{"compound": "InGaZnO4 (R3m) with W on 25% of the Zn sites (3.1×10²¹ cm⁻³)", "system": "crystal with Ga and Zn in separate layers, periodic array of neutral dopants, at the undoped r2SCAN lattice, site symmetry m, no spin-orbit coupling", "method": "HSE06 on r²SCAN geometries", "remark": "not checked against measurements; another form is close in energy, and other methods may prefer it", "Fermi level above the conduction band edge (undoped host with as many electrons in jellium) [eV]": 2.116}
{"compound": "β-Ga₂O₃ (C2/m) with 2.78% I occupancy of the O sublattice (N_I = 1.6×10²¹ cm⁻³)", "system": "periodic array of neutral dopants, site beside 3 Ga (1 of them tetrahedral), at the undoped r2SCAN lattice, no spin-orbit coupling", "method": "LAK on r²SCAN geometries", "remark": "not checked against measurements; forms that distort the whole host were lower", "Fermi level above the conduction band edge (undoped host with as many electrons in rigid bands) [eV]": 1.339, "density of states at the Fermi level (undoped host with as many electrons in rigid bands) [per eV per cm³]": 2.3e+21}